GGA-PBEsol predicts that HfZrTi2Si4 (Pmmm, orthorhombic) (under an applied pressure of 10 GPa) has an electronic DOS in a window of about ±0.2 eV centered on the Fermi energy of 0.519 states/eV per atom.
PBE+D3(BJ) predicts that Hg2Ga2SSe3 (P3m1, trigonal) (using the In2Ga2SSe3 cell parameters) has an electronic DOS in a window of about ±0.2 eV centered on the Fermi energy of 0.574 states/eV per atom.
r2SCAN meta-GGA predicts that V6FeNi (Pm-3, cubic) (remark: doubtful: the average over energy may be far from the value at the Fermi level itself, and can even change the other way) has an electronic DOS in a window of about ±0.2 eV centered on the Fermi energy of 0.748 states/eV per atom.
r2SCAN meta-GGA gives Ti4V2CN (P-3m1, trigonal) an electronic DOS in a window of about ±0.2 eV centered on the Fermi energy of 1.023 states/eV per atom.
r²SCAN+D3(BJ)+SOC predicts that AlSb (Cmcm, orthorhombic) (uniaxially strained by +3% along [010]) (remark: doubtful: it relaxed to a cell whose proportions differ from the given one's by over 8%) has an electronic DOS in a window of about ±0.2 eV centered on the Fermi energy of 0.382 states/eV per atom, an energy relative to the unstrained structure of 1.880 meV per atom and a uniaxial stress (tension positive) of 1.133 GPa.
r2SCAN meta-GGA predicts that Ru4Pt (P-3m1, trigonal) has an electronic DOS in a window of about ±0.2 eV centered on the Fermi energy of 0.925 states/eV per atom.
DFT-LDA predicts that L12 Ag3In has an electronic DOS in a window of about ±0.2 eV centered on the Fermi energy of 0.311 states/eV per atom.
DFT-LDA gives antiperovskite Cr3GaN (Pm-3m, cubic) (biaxially strained by -1% in the (001) plane) an electronic DOS in a window of about ±0.2 eV centered on the Fermi energy of 0.960 states/eV per atom.
SCAN gives WP2 (C2/m, monoclinic) (uniaxially strained by -2.4% along [001]) an electronic DOS in a window of about ±0.2 eV centered on the Fermi energy of 0.300 states/eV per atom.
DFT-LDA gives SnTe (R-3m, rhombohedral) (using the GeTe cell parameters) (remark: doubtful) an electronic DOS in a window of about ±0.2 eV centered on the Fermi energy of 0.126 states/eV per atom.
GGA-PBE gives PbSi2 (I-4m2) (remark: doubtful) an electronic DOS in a window of about ±0.2 eV centered on the Fermi energy of 0.069 states/eV per atom.
WC predicts that rutile-type RuO2 (under an applied pressure of 3 GPa) has an electronic DOS in a window of about ±0.2 eV centered on the Fermi energy of 0.548 states/eV per atom.
GGA-PBE predicts that TaTiSi2 (Pmmm, orthorhombic) has an electronic DOS in a window of about ±0.2 eV centered on the Fermi energy of 0.544 states/eV per atom and an average Fermi velocity of 5.031 10⁵ m/s.
GGA-PBEsol predicts that PdAu (R-3m, rhombohedral) (biaxially strained by +2.4% in the (0001) plane) has an electronic DOS in a window of about ±0.2 eV centered on the Fermi energy of 0.674 states/eV per atom, an average Fermi velocity of 4.786 10⁵ m/s and a mean in-plane stress σ∥ (positive = tensile) of 5.582 GPa.
DFT-LDA gives CaCuP (P6_3/mmc, hexagonal) (+3% axial strain along [0001] at fixed cross-section) an electronic DOS in a window of about ±0.2 eV centered on the Fermi energy of 0.184 states/eV per atom.
DFT-LDA gives WMo3Ni4 (P-6m2, hexagonal) (using the WMo3Ru4 cell parameters) an electronic DOS in a window of about ±0.2 eV centered on the Fermi energy of 1.135 states/eV per atom.
rev-vdW-DF2 gives Zn2SSe (Amm2, orthorhombic) (using the Sn2SSe cell parameters) (remark: doubtful) an electronic DOS in a window of about ±0.2 eV centered on the Fermi energy of 0.036 states/eV per atom.
revPBE predicts that NbSnTe4 (P3m1, trigonal) (biaxially strained by +1.5% in the (0001) plane) has an electronic DOS in a window of about ±0.2 eV centered on the Fermi energy of 0.824 states/eV per atom.
GGA-PBE gives PdCr2RuP4 (P-3m1, trigonal) an electronic DOS in a window of about ±0.2 eV centered on the Fermi energy of 0.569 states/eV per atom.
GGA-PBEsol predicts that antiperovskite Sc3InN (Pm-3m) has an electronic DOS in a window of about ±0.2 eV centered on the Fermi energy of 0.462 states/eV per atom.
GGA-PBEsol predicts that VWN2 (Imm2) (+0.8% uniaxial strain along [001]) has an electronic DOS in a window of about ±0.2 eV centered on the Fermi energy of 0.524 states/eV per atom and an average Fermi velocity of 3.862 10⁵ m/s.
DFT-LDA predicts that Hf3Se4Te2 (P3m1) has an electronic DOS in a window of about ±0.2 eV centered on the Fermi energy of 0.215 states/eV per atom.
PBEsol+U predicts that CuInO2 (P3m1, trigonal) ((0001)-plane biaxial strain: -2.25%, cell clamped out of plane) has an electronic DOS in a window of about ±0.2 eV centered on the Fermi energy of 0.369 states/eV per atom and an average Fermi velocity of 1.941 10⁵ m/s.
GGA-PBE gives an atomically thin sheet of SnGeTe4 an electronic DOS in a window of about ±0.2 eV centered on the Fermi energy of 0.586 states/eV per atom.